Simulation summary

Calculations on Hg2Mn2SF6 (Fd-3m) with r2SCAN+U yield a gap slope with pressure of 38.3 meV/GPa, a calculated gap slope with log volume of -3.43 eV, a calculated least direct gap slope with log volume of -3.43 eV, a log moment slope with log volume of 0.04 and a hydrostatic bulk modulus of 89.5 GPa.
With r2SCAN+rVV10, we obtain for orthorhombic Hg$_3$S$_2$I$_2$ (Imma, no. 74) a gap slope with pressure of 12.3 meV/GPa, a calculated gap slope with log volume of -0.28 eV, a calculated least direct gap slope with log volume of -0.17 eV and a hydrostatic bulk modulus of 22.4 GPa.
Calculations on orthorhombic K$_2$SmMoO$_8$P (Ibca, no. 73) with DFT-r2SCAN (remark: 4f levels left out) yield a gap slope with pressure of 7.2 meV/GPa, a calculated gap slope with log volume of -0.40 eV, a calculated least direct gap slope with log volume of -0.40 eV and a hydrostatic bulk modulus of 55.2 GPa.
With DFT-r2SCAN, we obtain for wurtzite GaN (P6$_3$mc, no. 186) a gap slope with pressure of 35.3 meV/GPa, a calculated gap slope with log volume of -6.95 eV, a calculated least direct gap slope with log volume of -6.95 eV and a hydrostatic bulk modulus of 197 GPa. When GaN (P63mc) is measured, the pressure slope of the gap is 42 meV/GPa and the bulk modulus is 207 GPa (wurtzite, single crystal, X-ray diffraction).
Calculations on cubic NbScYb$_2$O$_6$ (Fm$\bar{3}$m, no. 225) with DFT-r2SCAN yield a gap slope with pressure of -1.5 meV/GPa, a calculated gap slope with log volume of 0.27 eV, a calculated least direct gap slope with log volume of 0.27 eV and a hydrostatic bulk modulus of 175 GPa.
With DFT-r2SCAN, we obtain for tetragonal ThCe$_4$O$_{10}$ (I4/m, no. 87) a gap slope with pressure of 17.8 meV/GPa, a calculated gap slope with log volume of -3.42 eV, a calculated least direct gap slope with log volume of -3.45 eV and a hydrostatic bulk modulus of 192 GPa.
Calculations on monoclinic Sn$_2$MnLi$_4$Se$_7$ (Cc, no. 9) with r2SCAN+rVV10 yield a gap slope with pressure of 36.8 meV/GPa, a calculated gap slope with log volume of -1.22 eV, a calculated least direct gap slope with log volume of -1.22 eV, a log moment slope with log volume of 0.03 and a hydrostatic bulk modulus of 33.1 GPa.
Calculations on orthorhombic HfPbF$_6$ (Cmme, no. 67) with DFT-r2SCAN yield a gap slope with pressure of 52.8 meV/GPa, a calculated gap slope with log volume of -3.99 eV, a calculated least direct gap slope with log volume of -3.99 eV and a hydrostatic bulk modulus of 75.6 GPa.
With r2SCAN+rVV10, we obtain for triclinic C$_{15}$H$_{18}$N$_2$ (P$\bar{1}$, no. 2) a gap slope with pressure of -92.6 meV/GPa, a calculated gap slope with log volume of 0.99 eV, a calculated least direct gap slope with log volume of 0.92 eV and a hydrostatic bulk modulus of 10.6 GPa.
With r2SCAN+rVV10, we obtain for CBrF3 (P21/c) a gap slope with pressure of -142 meV/GPa, a calculated gap slope with log volume of 1.23 eV, a calculated least direct gap slope with log volume of 1.10 eV and a hydrostatic bulk modulus of 8.7 GPa.
Calculations on orthorhombic HfCaO$_3$ (Cmcm, no. 63) with DFT-r2SCAN yield a gap slope with pressure of 7.6 meV/GPa, a calculated gap slope with log volume of -1.30 eV, a calculated least direct gap slope with log volume of -1.30 eV and a hydrostatic bulk modulus of 171 GPa.
Calculations on trigonal Zn$_2$MgO$_3$ (P$\bar{3}$m1, no. 164) with DFT-r2SCAN yield a gap slope with pressure of 32.0 meV/GPa, a calculated gap slope with log volume of -5.86 eV, a calculated least direct gap slope with log volume of -5.86 eV and a hydrostatic bulk modulus of 183 GPa.
Calculations on monoclinic Ru$_3$LuO$_9$ (P2$_1$/m, no. 11) with DFT-r2SCAN yield a gap slope with pressure of 3.0 meV/GPa, a calculated gap slope with log volume of -0.49 eV, a calculated least direct gap slope with log volume of -0.81 eV, a log moment slope with log volume of 0.43 and a hydrostatic bulk modulus of 163 GPa.
Calculations on LiBaBS3 (P21/c) with DFT-r2SCAN yield a gap slope with pressure of -51.4 meV/GPa, a calculated gap slope with log volume of 1.90 eV, a calculated least direct gap slope with log volume of 1.90 eV and a hydrostatic bulk modulus of 36.9 GPa.
With DFT-r2SCAN, we obtain for triclinic NaCuI$_3$O$_9$ (P$\bar{1}$, no. 2) a gap slope with pressure of -26.2 meV/GPa, a calculated gap slope with log volume of 0.72 eV, a calculated least direct gap slope with log volume of 0.16 eV, a log moment slope with log volume of -0.02 and a hydrostatic bulk modulus of 27.5 GPa.
Calculations on monoclinic RuYO$_4$ (P2$_1$/c, no. 14) with DFT-r2SCAN yield a gap slope with pressure of -4.4 meV/GPa, a calculated gap slope with log volume of 0.74 eV, a calculated least direct gap slope with log volume of 0.74 eV, a log moment slope with log volume of 0.30 and a hydrostatic bulk modulus of 167 GPa.